Computed values

hexagonal molybdenum phosphide (P6̄m2), chlorine trapped by the molybdenum vacancy by PBEsol on rescaled r2SCAN geometries (remark: not checked against measurements) → log₁₀ cv for 50% Cl trapping at 100 °C (cv in vacancies per host atom) -51.3, log₁₀ cv for 50% Cl trapping at 400 °C (cv in vacancies per host atom) -28.9, log₁₀ cv for 50% Cl trapping at 800 °C (cv in vacancies per host atom) -18.5
hexagonal palladium silicide (P6̄2m), chlorine trapped by the palladium vacancy, most stable of the nonequivalent Pd vacancy sites by PBEsol on rescaled r2SCAN geometries (remark: not checked against measurements) → log₁₀ cv for 50% Cl trapping at 100 °C (cv in vacancies per host atom) -21.3, log₁₀ cv for 50% Cl trapping at 400 °C (cv in vacancies per host atom) -12.3, log₁₀ cv for 50% Cl trapping at 800 °C (cv in vacancies per host atom) -8.1
tetragonal dititanium nitride (P4₂/mnm), chlorine trapped by the titanium vacancy by RPBE on rescaled r2SCAN geometries (remark: not checked against measurements; the lowest interstitial has a host atom off its site, which may take a high barrier to reach; in the undisturbed crystal it would dissolve less, bind to vacancies more strongly and perhaps move faster) → log₁₀ cv for 50% Cl trapping at 100 °C (cv in vacancies per host atom) -33.1, log₁₀ cv for 50% Cl trapping at 400 °C (cv in vacancies per host atom) -18.4, log₁₀ cv for 50% Cl trapping at 800 °C (cv in vacancies per host atom) -11.6
hexagonal Ti₂AlC (P6₃/mmc), chlorine trapped by the aluminum vacancy by PBEsol on rescaled r2SCAN geometries (remark: not checked against measurements) → log₁₀ cv for 50% Cl trapping at 100 °C (cv in vacancies per host atom) -50.0, log₁₀ cv for 50% Cl trapping at 400 °C (cv in vacancies per host atom) -28.4, log₁₀ cv for 50% Cl trapping at 800 °C (cv in vacancies per host atom) -18.4